{"compound": "model 2 of SiO₂ on polar 4H-SiC surfaces", "system": "C atom (bonded to 4 Si at 1.74 to 1.84 Å; 2.2 Å from the defect's centre; 1.8 Å into the 4H-SiC from the interface at the Si face (0001) of 4H-SiC) at a C dangling bond (backed by three Si, a C adatom over a second-layer C) (charge 0; spin moment 1 μB; 0.4 Å into the amorphous SiO2 from the interface at the Si face (0001) of 4H-SiC) in a stack", "method": "PBEsol ΔSCF on HSE06 geometries", "remark": "atoms' shifts narrowly missed their lab check; one small model of the interface; the mean of any spin-split line", "ΔBE (C 1s, same atom, with defect minus without) [eV]": 0.31}
{"compound": "3C-SiC", "space_group": "F-43m", "system": "Ca on Si's site, charge +1, 3 unpaired electrons, no free-carrier scattering", "method": "r2SCAN + T-matrix and Boltzmann transport", "remark": "this method missed its lab check on dopants that give free carriers; the defect's scattering is probably a little low; leaves out scattering by the defect's spin or reorientation; may not be converged in the phonon mesh; rough, as it's largely extrapolated to long waves", "lattice thermal conductivity (LTC) with 1 × 10^21 defects/cm^3 at T = 300 K [W/(m·K)]": 43.1}
{"compound": "amorphous SiO₂ with 4.1 OH groups/nm²", "system": "C atom (in a molecule with no bond to the surface; bonded to 2 H and 2 C) of intact adsorbed Si(nPr)(OMe)3, at a coverage of 0.69/nm²", "method": "r2SCAN ΔSCF on r2SCAN+rVV10 geometries", "remark": "not checked against measurements; one small patch, and a learned potential made the glass; the surface is metastable, as it has a lower form", "core-level C 1s binding-energy shift (relative to C bonded to 2 H and 2 C in gaseous Si(nPr)(OMe)3) [eV]": -0.50, "initial-state part of the C 1s shift (relative to C bonded to 2 H and 2 C in gaseous Si(nPr)(OMe)3) [eV]": 0.29, "final-state (screening) part of the C 1s shift (relative to C bonded to 2 H and 2 C in gaseous Si(nPr)(OMe)3) [eV]": -0.79}
{"compound": "bond scission of adsorbed CH₃C that gives CH₂C* and H* on molybdenum (111)", "method": "r2SCAN+rVV10//rev-vdW-DF2", "remark": "not checked against measurements", "reaction energy E_rxn, non-interacting separate adsorbates [eV]": -0.34}
{"compound": "InGaZnO₄ in the amorphous phase", "system": "O atom (bonded to 1 In, 2 Ga and 1 Zn; 3.75 Å from the defect) at an O vacancy (charge +2; the missing O was bonded to 1 In, 1 Ga and 1 Zn; nearest metals In at 2.1 Å, Zn at 2.2 Å, Ga at 2.4 Å, Zn at 2.9 Å and Zn at 3.0 Å)", "method": "r2SCAN", "remark": "such values missed their lab check; a learned potential made the glass", "¹⁷O quadrupole coupling constant (C_Q) [MHz]": -4.35, "quadrupolar asymmetry": 0.31}
{"compound": "amorphous HfO₂ with 6.7 OH/nm²", "system": "(cyclopentadienyl)tris(dimethylamido)hafnium adsorbed on a full inhibitor layer of hexafluoroacetylacetone (enol) (bound by Hhfac + OH* → C5HO2F6* + H2O; 2.5 per nm²), less one molecule per cell,, 1.19 nm² surface unit cell", "method": "HSE06-D3(BJ)//r2SCAN+rVV10", "remark": "not checked against measurements; one patch of a glass that a learned potential made; the reference layer relaxed to a lower form", "molecular ΔE_ads (negative for binding) [eV]": -1.00}
{"compound": "β-Si₃N₄", "space_group": "P6₃/m, hexagonal", "system": "P on the Si site next to C on the Si site, charge 0, spin 1/2, about C1 symmetry, nucleus: Si with 4 N at 1.72 to 1.76 Å, 2.73 Å from the atom with the most spin", "method": "PBEsol on HSE06 geometries", "remark": "the isotropic part lacks core polarization", "Fermi-contact hyperfine coupling a for silicon-29 [MHz]": -47.2, "b(²⁹Si) (A∥ = a + 2b) [MHz]": -2.31}
{"compound": "polar orthorhombic (Pca21) HfO2 with Ba on 3.12% of the cation sites and compensating vacancies on 1.56% of the O sites", "system": "(111) film at +1% biaxial strain, one quasi-random Hf31BaO63 cell, uniform polarization reversal through the tetragonal structure", "method": "LDA", "remark": "the same calculation in r2SCAN+rVV10 missed its lab check; the tetragonal structure is distorted; real films switch at far lower fields", "intrinsic coercive field from max. dE/dP along the path, forward switching [MV/cm]": 19.3, "intrinsic coercive field from the maximum slope of the switching path, backward [MV/cm]": 9.2}